DFT results

r²SCAN gives TaNbAs4 in Cm (uniaxial strain ∥ [001]: +3%) a lowest optical phonon frequency at Γ (imaginary shown as negative) of 125.0 cm-1.